When Ca₄NiAu₃ (Pmm2, orthorhombic) is calculated with DFT-r2SCAN, the mean density of states in a window of roughly ±0.2 eV centred on E_F is 0.445 states/eV per atom. When RuCoCuAl (P4mm) (+3% shear strain between [001] and [110]) is calculated with DFT-HSE06, the theoretical band gap is 0.00 eV. We ran DFT-PBEsol on YMoN3 (Ama2) and found that its theoretical band gap is 0.96 eV. When Na2BaSrB2O6 (Cm) (+2% biaxial strain in the (100) plane) is calculated with M06, the theoretical minimum direct band gap is 6.044 eV. We ran TM on Ti₆Si₂BC (C2/m, monoclinic) (-1% isotropic strain within the (001) plane) and found that its theoretical band gap is 0.00 eV. We ran DFT-PBEsol on WCrNi₆ (Pmm2, orthorhombic) and found that its maximum first-shell bond length around chromium is 2.509 Å. We ran HSE06+D3 on Hf2Zr2S7Se (P3m1) (+1% uniaxial strain along [0001]) and found that its conduction-band effective mass is 0.64 m0. When In2PbZrO6 (R3) (on the lattice of Sc2PbZrO6) is calculated with DFT-r2SCAN, the optical transition energy (median) is 7.421 eV. When Cd2Al2SiGeO8F2 (C2) is calculated with DFT-HSE06, the crystal density is 5.157 g cm⁻³, the mean distance to the closest neighbouring atom is 1.806 Å, the unit-cell edge length a is 6.428 Å, the cell parameter along the b axis is 8.599 Å, the c lattice constant is 7.043 Å and the conventional unit-cell parameter β is 115.5 °. We ran PET-MAD-S 1.6 (machine-learned potential) on MgAgHg₂Te₄ (Ama2, orthorhombic) and found that its lowest zone-center optical phonon frequency (negative if imaginary) is 16.52 cm-1. When In₂CoSn (P6₃/mmc, hexagonal) is calculated with MS-PBEl, the total magnetic moment per atom is 0.26 μB/atom. We ran DFT-r2SCAN on Pb2HfTiO6 (P4/mmm) (remark: doubtful) and found that its conduction-band effective mass is 0.80 m0.